First-principles data

YMg4Ca (F-43m) was studied in DFT-PBEsol, where its a equals 8.577 angstrom, its theoretical density equals 2.382 g/cm³ and its avg. NN distance rNN equals 3.195 angstrom. Cu2Ni (I4/mmm) was studied in rev-vdW-DF2, where its min. optical phonon freq. at Γ (imag. as negative) equals 173.2 cm-1. Within DFT-PBE, Ni2CoFeB2 (Fmm2) is found to have a magnetization M of 0.5 Bohr magnetons per atom. CuTlO2 (R-3m) (at 6 GPa) was studied in DFT-PBE (remark: doubtful), where its electronic DOS in a window of about ±0.2 eV centered on the Fermi energy equals 0.975 states/eV per atom and its maximum spin magnetic moment on a single atom equals 0.363 μB.